Computed values

Task: estimate the r²SCAN with half a core hole result for an O atom (neighbours Zn at 2.03 Å (which has 4 O), In at 2.14 Å (5 O), In at 2.16 Å (5 O), In at 2.20 Å (6 O)) in amorphous InGaZnO4 (cooled at 3 K/ps) (defect-free, quenched sample 2, 1 eV broadening, energy scale calibrated to ZnO's measured peak) (remark: not checked against measurements; a learned potential made the glass).
Answer: O K-edge absorption intensity at the top of peak 1 of 2 (as a cross section) 1.14 Mb and σ_abs at O K-edge peak 2 of 2 1.01 Mb